Calculated properties

Task: estimate the HSE06 ΔSCF on r²SCAN+rVV10 geometries result for a surface Zr atom (bonded to 6 O, and to O of the adsorbate; 1.6 Å below the adsorbate-free surface's top heavy atom) beside reacted BuPO3H2 (split into C4H10O3P (on Zr) and H (on O)) on hydroxylated m-ZrO2(-111) slab with 4.5 bridge-bonded OH per nm² of surface (areal coverage of 0.75 per square nanometer) (remark: its lab check passed, but had no case like this; its calibration, in a metal, may not carry over; other products may be lower; less sure for a transition metal in a compound).
Answer: Zr 3d5/2 core-electron binding energy (CEBE) from the adsorbate-free substrate's vacuum level on a scale anchored to one measured line 185.89 eV